Computed values

monoclinic (P21/c) Hf0.5Zr0.5O2 with Sb on 18.8% of the cation sites and compensating vacancies on 4.69% of the O sites (stress-free, one quasi-random Hf13Zr13Sb6O61 cell) was studied in r2SCAN+rVV10 (remark: not checked against measurements), where its Hill bulk modulus equals 170 GPa and its Hill shear modulus equals 75 GPa.
gaseous Ru(CO)3(tBu-dad)⁻ (doublet, anion of: tricarbonyl(1,4-di-tert-butyl-1,4-diazabutadiene)ruthenium) was studied in ωB97X-D3(BJ), where its Hirshfeld charge on the Ru atom equals 0.26 e, its least positive Hirshfeld charge on one carbonyl ligand equals -0.26 e, its most positive Hirshfeld charge on one carbonyl ligand equals -0.20 e, its Hirshfeld charge on the 1,4-di-tert-butyl-1,4-diazabutadiene ligand equals -0.52 e, its Hirshfeld spin population on the Ru atom equals 0.03 and its lowest Hirshfeld spin population on one carbonyl ligand equals -0.01.
Within r2SCAN-D4/SMD//B3LYP-D4, the aqueous cleavage of the Si-N bond of Si(NH2)3-N(SiH3)2 (a cluster model of silicon nitride) by HF with HCl (3 further explicit waters, etchant at 1 mol/L, its parts already together, associative path) (remark: this method missed its lab check) is found to have a Gibbs energy of the fourth transition state relative to the separated reactants (Si-F forms, 25 °C) of -57.6 kJ/mol, a Gibbs energy of the fourth intermediate relative to the separated reactants (adduct, 25 °C) of -154.7 kJ/mol, a Gibbs energy of the fifth transition state relative to the separated reactants (2 H transfers, 25 °C) of -83.4 kJ/mol, a Gibbs energy of the fifth intermediate relative to the separated reactants (adduct, 25 °C) of -89.6 kJ/mol, a Gibbs energy of the sixth transition state relative to the separated reactants (Si-N breaks, 25 °C) of -79.1 kJ/mol and a Gibbs energy of the product complex relative to the separated reactants (25 °C) of -185.8 kJ/mol.
Within ωB97X-D3(BJ), the gas-phase oxygen transfer Rh(acac)(CO) + N2O → RhO(acac)(CO) + N2 (acac: acetylacetonate) (remark: spin-contaminated) is found to have an activation entropy at 298 K and 1 bar (from separated reactants, singlet path) of -144.0 J/(mol K) and a zero-point contribution to the activation enthalpy (from separated reactants, singlet path) of -6.9 kJ/mol.